Calculated properties

## a-In–Ga–Zn–O with cation ratio In:Ga:Zn = 2:1:1, O atom (bonded to 1 In, 1 Ga and 1 Zn; 3.23 Å from the defect) at interstitial H (charge -1; as H on metal; nearest metals In at 1.8 Å, In at 1.9 Å, Zn at 2.7 Å, Zn at 3.0 Å and In at 3.2 Å)
r2SCAN meta-GGA results
remark: such values missed their lab check; a learned potential made the glass; usually not the lowest form at this charge
¹⁷O NMR quadrupolar coupling parameter C_Q: 2.03 MHz
EFG asymmetry parameter η: 0.61

## gallium arsenide (F-43m, no. 216), Mn substituting for Ga at the (110) antiphase boundary, after shear displacement parallel to the boundary plane, starting from the ideal structure, defect charge q = -1
r²SCAN (VASP) results
magnetic moment of Mn at the site nearest the fault plane: 4.15 μ_B
local magnetic moment on Mn in the bulk-like region away from the fault: 4.21 μ_B

## antipolar o-HfO2 (Pbca) with Ti substituted at 12.5% of the cation sites, epitaxial constraint: polar phase (111), biaxial strain +2%, orientation of lowest energy for this phase, 1 SQS, Hf28Ti4O64
r²SCAN+rVV10 results
volume per cation site: 33.09 Å3
mean biaxial stress (tension positive): 8.6 GPa

## the reaction Ru(CH2CHCHCH2)(PhEt)* → Ru(CH2CHCHCH)(PhEt)* + H* on Ru(10-15) precovered with 11.8 H per nm², 1.69 nm² cell, PhEt: ethylbenzene
RPBE//rev-vdW-DF2 results
remark: an adsorbate's ring lies on the surface, and has nearly left its metal; the barrier may be too low, as DFT didn't follow the whole path
reaction barrier measured from the adsorbed reactant: 0.69 eV

## glassy Si2N2O, reaction Si-N + CH3OH → Si-OCH3 + H-N of one molecule with one Si-N bond, one reaction site chosen for its low-lying saddle point, scissile bond 1.73 Å, target Si with a first shell of 1 O and 3 N, leaving N shared by 3 Si at 93° and 156° to the scissile bond
PBE0-D3(BJ) on r²SCAN+rVV10 geometries results
remark: not checked against measurements; a learned potential made the glass; other bonds change too
E(pre-reaction complex) − E(empty glass) − E(free molecule): -0.17 eV

## thermal ALD of CuAl2 on Al-terminated θ-CuAl2(001) from Cu(hfac)(cod), then Al(CH3)3, then H2, doses: 10 Pa for 2 s then 100 Pa for 10 s then 100 Pa for 10 s, with 5 s purges, cod: 1,5-cyclooctadiene, hfac: hexafluoroacetylacetonate
a mean-field microkinetic model on r²SCAN+rVV10//rev-vdW-DF2 (worse than guessing on published processes) results
remark: this model missed its lab check; the precursor already loosens a ligand as it lands; the model has no sink for the precursor's carbon, so any that stays limits growth; saturation is unsure, as dense layers rebuild the surface; no growth of CuAl2, with solid Al2O3 favoured; that may be false, as this functional puts deposition too far uphill; the co-reactant alone keeps depositing its own metal; not yet steady
net growth per cycle (GPC) of Al at 300 °C: 0.75 atoms/nm²
net growth per cycle (GPC) of Cu at 300 °C: 0.017 atoms/nm²

## N substituting for O, with F added, near the a-SiO2/a-InGaZnO4 interface, 1.3 Å deep in a-InGaZnO4, measured from interface 1
HSE06 hybrid DFT results
remark: one site in one model; its depth differs with its charge
total spin magnetization in charge state +3: 1 μ_B
largest atomic Hirshfeld spin population, on N, charge state +3: 0.54 μ_B

## Al(C2H5)3* → Al(C2H5)2* + C2H5* on Cl-precovered (4.4 nm⁻²) Al/Co-terminated CoAl(110), slab area 0.91 × 10⁻¹⁴ cm² per cell
harmonic transition-state theory on optB88-vdW//rev-vdW-DF2 results
remark: the same calculation in rev-vdW-DF2 missed its lab check on clean surfaces' barriers; the saddle has no imaginary mode on a rigid slab; the layer rearranges into a higher form than its reference, and a lower one may exist; may be too fast, as any rise to the separated fragments isn't counted
log10 of the reactive uptake coefficient at 300 °C, excluding site blocking by the layer: -0.4

## NH2 adsorbed on chlorinated α-Al2O3(0001), with 5.1 terminal Cl and 5.1 bridging OH per nm², coverage 0.73 per nm², intact
HSE06-D3//r²SCAN+rVV10 results
remark: not checked against measurements; at best metastable, as a reacted form is lower in r2SCAN+rVV10
energy of adsorption, negative when adsorption is favorable: -1.19 eV

## Sn_5 cluster on 1L-WS2, adsorption only, no surface reaction
DFT (PBEsol) results
remark: the same calculation in r2SCAN+rVV10 missed its lab check
energy change on going from the flat-lying to the heaped or upright form: -0.93 eV

## polar Pca2₁ phase of HfO2 with 18.8 cat.% Ho and compensating vacancies on 4.69% of O sites, 0 GPa, Hf26Ho6O61 quasirandom supercell, single configuration
r²SCAN+rVV10 results
remark: not checked against measurements; the polar phase is strongly distorted; 4f levels left out
calculated energy gap (counting any defect levels): 4.38 eV

## O2(ads) on a-Ta2O5, OH site density 4.7 /nm², adsorbed as the whole molecule, 0.79 per square nanometre
HSE06-D3//r²SCAN+rVV10 results
remark: not checked against measurements; one small patch, and a learned potential made the glass; the surface is metastable, as it has a lower form
energy of adsorption, negative when adsorption is favorable: -0.18 eV

## the gas-phase dissociative electron attachment e⁻ + AsMe2(tBu) → AsMe2⁻ + tBu
ωB97M-V//ωB97X-D3(BJ) results
remark: not checked against measurements
thermochemical onset at 0 K: 1.79 eV

## cubic diamond (carbon), Vac_C–Ge_C center, charge -1, spin 1/2, about C2h symmetry, nucleus: C with 4 C at 1.52 to 1.55 Å, 2.44 Å from the atom with the most spin, mean of 4 alike
PBEsol on HSE06 geometries results
remark: not a gapped ground state in this method
A_iso(¹³C): 7.04 MHz
b(¹³C) (where A∥ = a + 2b): 1.74 MHz
Voronoi spin population of the atom: 0.012 electrons

## amorphous gallium zinc oxide with an atomic Ga:Zn ratio of 1:5, O atom (neighbours Zn at 1.79 Å (which has 3 O), Zn at 1.91 Å (4 O), Zn at 1.91 Å (4 O); 3.02 Å from the defect) at an O vacancy (charge 0; the missing O was bonded to 1 Ga and 2 Zn; nearest metals Ga at 1.5 Å, Zn at 1.5 Å, Zn at 2.2 Å, Zn at 3.2 Å and Zn at 3.6 Å)
LAK with a full core hole on r²SCAN geometries results
remark: such values missed their lab check; a learned potential made the glass
O K-edge XANES onset shift (same atom, with defect minus without): -0.28 eV
O K-edge absorption centroid shift relative to the same atom without the defect: 0.18 eV

## ZrN (100) surface, bare before adsorption, with 28.6 × 10¹⁴ H atoms/cm² adsorbed, periodic surface cell, 0.84 nm² in area
r²SCAN+rVV10 results
remark: a rebuilt layer, which a real surface needn't reach
q_H from Bader charge analysis, averaged over added H with 2 Zr in the first coordination shell: -0.50 e
mean bonded H-Zr interatomic distance, added H attached to 2 Zr: 1.979 Å